Computed values

formula	system	functional	remark	result
the reaction cyclo[CCCHCHCHCH]* → cyclo[CCCCHCHCH]* + H* on Rh(100)	-	rev-vdW-DF2	-	C-H bond length in the transition state (breaking bond) 1.83 Å; absolute value of the transition-state imaginary frequency, frozen slab 282 cm⁻¹; net atomic Bader charges summed over the adsorbate in the transition state -0.46 e; zero-point energy correction to the forward activation energy -0.23 eV
amorphous-phase InGaZnO4	reaction In-O + NH3 → In-NH2 + H-O of one molecule with one In-O bond, at one 2.09 Å bond picked for a low transition state, with the attacked In bonded to 5 O, and the leaving O to 1 Zn and 2 In at angles of 93° and 132° to the bond	r2SCAN+rVV10	this method missed its lab check on reaction energies; a learned potential made the glass; other bonds change too; the search is unsure in glasses with a metal; includes a lasting rearrangement of the glass	ΔEr with respect to the isolated gas molecule and the empty glass host (exothermic if < 0) 0.27 eV